DFT results

compound & symmetry & system & functional & remark & result \\
\hline
ordered RuGe$_{0.75}$Si$_{0.25}$ & No. 146 & neutral Ru antisite on the Si site (Ru$_\text{Si}$), 32-atom cell & GGA-PBEsol & - & calculated gap between filled and empty levels 0.000 eV \\
PbSiC$_2$ & No. 156 & Ga atom occupying a Pb lattice site (Ga$_\text{Pb}$) (site 2 of 4), 25% Ga & LDA & - & calculated gap between filled and empty levels 0.000 eV \\
CdHg5S6 & Pm & - & GGA-PBE & - & calculated gap between filled and empty levels 0.000 eV \\
InGaN2 & Cm & neutral Ga vacancy (site 1 of 3), 36-atom cell & PBE+D3 & - & calculated gap between filled and empty levels 0.000 eV \\
laitakarite (Bi4Se3) & R-3m & under +0.8% of biaxial strain in the (0001) plane & optB88-vdW & - & calculated gap between filled and empty levels 0.016 eV \\
Ge3Si5 & R3m & neutral Si vacancy (site 5 of 5), 32-atom cell & revPBE & - & calculated gap between filled and empty levels 0.000 eV \\
Zn$_2$CaAs$_2$ & No. 164 & Sb atom occupying a Zn lattice site (Sb$_\text{Zn}$), 1 in 12 & r²SCAN & - & calculated gap between filled and empty levels 0.000 eV \\
ordered In$_{0.5}$Al$_{0.5}$N & No. 156 & C atom occupying a N lattice site (C$_\text{N}$) (site 5 of 6), 16.7% C & HSE & - & calculated gap between filled and empty levels 0.000 eV \\
Ga4TeSe2S & P3m1 & N substituting for S, 1 in 4 & PBE+D3(BJ) & - & calculated gap between filled and empty levels 0.000 eV \\
Ni2SiO4 & Fd-3m & Bi substituting for Si, 1 in 4 & vdW-DF-cx & doubtful: the moment doesn't fit the electron count, so bands are partly filled on this k-mesh & calculated gap between filled and empty levels 0.000 eV \\
SnGe3Si8 & P3m1 & neutral Ge vacancy (site 2 of 3), 36-atom cell & optB88-vdW & - & calculated gap between filled and empty levels 0.000 eV \\
Nb$_2$TaN$_3$ & No. 155 & C atom occupying a N lattice site (C$_\text{N}$), under -1% of biaxial strain in the (0001) plane, 1 in 12 & GGA-PBE & - & calculated gap between filled and empty levels 0.000 eV \\
In$_3$P$_2$As & No. 156 & neutral P monovacancy (V$_\text{P}$) (site 1 of 2), 24-atom cell & HSE & - & calculated gap between filled and empty levels 0.000 eV \\
Ti2N2O & Cmc21 & neutral N vacancy, 30-atom cell & r2SCAN0 & - & calculated gap between filled and empty levels 1.728 eV; net spin moment of the cell 1 μB; largest spin moment on one atom 0.177 μB \\
ordered Ge$_{0.625}$Si$_{0.375}$ & No. 1 & neutral Ge monovacancy (V$_\text{Ge}$) (site 10 of 10), 32-atom cell & GGA-PBE & - & calculated gap between filled and empty levels 0.000 eV \\
SiGe & Imm2 & C substituting for Ge, under -1.2% of biaxial strain in the (110) plane, 1 in 16 & GFN1-xTB (tight binding) & - & calculated gap between filled and empty levels 0.086 eV \\
hexagonal-diamond germanium & No. 194 & neutral O interstitial (O$_\text{i}$), 36-atom cell & HSE & - & calculated gap between filled and empty levels 0.137 eV \\
HfSnS2Se2 & P3m1 & Sb substituting for S (next to 3 Hf), 1 in 8 & r2SCAN+D3(BJ) & - & calculated gap between filled and empty levels 0.000 eV \\
ordered WS$_{1.25}$Se$_{0.75}$ & No. 8 & Sb atom occupying a W lattice site (Sb$_\text{W}$) (site 2 of 4), 25% Sb & GFN1-xTB (tight binding) & doubtful: it relaxed to a cell whose proportions differ from the given one's by over 8% & calculated gap between filled and empty levels 0.000 eV \\
TaAs$_2$ (tantalum diarsenide) & No. 12 & - & HSE & - & calculated gap between filled and empty levels 0.053 eV \\
Mo2SSe3 & P3m1 & neutral S-on-Mo antisite (next to 3 S and 3 Se), 24-atom cell & vdW-DF2 & doubtful: the moment doesn't fit the electron count, so bands are partly filled on this k-mesh & calculated gap between filled and empty levels 0.000 eV \\
Si$_6$CGe$_5$ & No. 25 & Sb atom occupying a Si lattice site (Sb$_\text{Si}$) (site 2 of 4), 1 in 12 & HSEsol & doubtful: the step to a band edge, which was taken from another method's bands, may not hold here & calculated gap between filled and empty levels 0.000 eV \\
AlGa$_4$InP$_6$ & No. 146 & Pb atom occupying a Ga lattice site (Pb$_\text{Ga}$) (site 1 of 2), 1 in 8 & GGA-PBEsol & - & calculated gap between filled and empty levels 0.000 eV \\
SnMg$_2$SiN$_4$ & No. 82 & neutral Mg monovacancy (V$_\text{Mg}$) (site 1 of 2), 32-atom cell & HSE06@PBE & - & calculated gap between filled and empty levels 1.694 eV; net spin moment of the cell 2 μB; largest spin moment on one atom 0.176 μB \\
Ge$_2$SbAsTe$_5$ & No. 156 & neutral Te monovacancy (V$_\text{Te}$) (next to 3 As and 3 Ge), 36-atom cell & LDA & - & calculated gap between filled and empty levels 0.000 eV \\
CuPt-ordered In$_{0.5}$Ga$_{0.5}$As & - & Si atom occupying a Ga lattice site (Si$_\text{Ga}$), 1 in 7 & GGA-PBE & - & calculated gap between filled and empty levels 0.000 eV \\
Al$_2$BAs$_3$ & No. 156 & neutral As antisite on the Al site (As$_\text{Al}$) (site 1 of 2), 24-atom cell & GGA-PBE & - & calculated gap between filled and empty levels 0.000 eV \\
InScYN$_3$ & No. 107 & Si atom occupying a N lattice site (Si$_\text{N}$) (next to 4 In, 1 Sc and 1 Y), 1 in 15 & GGA-PBEsol & - & calculated gap between filled and empty levels 0.000 eV \\
Al$_4$B$_{24}$CN$_{27}$ & No. 1 & - & HSE & - & calculated gap between filled and empty levels 2.507 eV; largest spin moment on one atom 0.260 μB \\
ordered MoS$_{1.5}$Se$_{0.5}$ & No. 164 & Bi atom occupying a Se lattice site (Bi$_\text{Se}$), 1 in 6 & LDA & - & calculated gap between filled and empty levels 0.000 eV \\
ordered Zr$_{0.25}$Hf$_{0.75}$O$_2$ & No. 10 & Cl atom occupying an O lattice site (Cl$_\text{O}$) (site 3 of 4), 1 in 16 & r²SCAN & - & calculated gap between filled and empty levels 0.000 eV \\
GeSb$_4$Te$_4$ & No. 164 & Bi atom occupying a Sb lattice site (Bi$_\text{Sb}$) (6-fold site), 1 in 16 & GGA-PBE & - & calculated gap between filled and empty levels 0.056 eV \\